Within r2SCAN+D3(BJ)-ATM, the (100) surface of YAgS2 (yttrium silver sulfide) (C2, #5) (16.6 Å slab) is found to have an ionization energy of 6.24 eV.
Neutral Cu on the Co site (Cu(Co)) in Ta-Co-Cu compound TaCo2Cu (P4/mmm, #123) (32 atoms per supercell) was studied in r2SCAN meta-GGA, where its density of electronic states g(E) within roughly 0.4 eV on either side of the Fermi level equals 0.489 states/eV per atom.
Mo substituting for Mg in MgBi2O6 (P42/mnm) (1 in 4) was studied in DFT (PBEsol), where its ΔE_sub equals -0.97 eV.
Within r2SCAN+SOC, the (110) surface of Au-Bi compound AuBi (Fm-3m, #225) (6.2 Å slab) (remark: doubtful: the k-mesh, or the interpolation on it, may be too coarse) is found to have a work function of 4.29 eV.
A neutral Sc vacancy (site 1 of 5) in MgSc14Hf (P4/mmm) (32-atom cell, from the pure elements) was studied in DFT (PBEsol), where its energy of formation equals 1.72 eV.
Within DFT (PBEsol), S substituting for O (S(O)) in Ni2InO4 (nickel indium oxide) (I41/amd, #141) (1 in every 16 substituted) is found to have a density of electronic states g(E) within roughly 0.4 eV on either side of the Fermi level of 0.420 states/eV per atom, a spin polarization around the Fermi energy of 64.30 %, a net spin magnetic moment per cell of 11.79 μB and a largest local spin magnetic moment μ_spin of 1.426 μB.
The (11-20) surface of Sc-Pt-Al compound ScPt4Al3 (R-3m, #166) (8.6 Å slab) was studied in HSE12s, where its work function equals 4.74 eV.
Within DD-r2SCANH, K2SCl6 (Fm-3m) is found to have a theoretical VBM–CBM gap of 3.89 eV.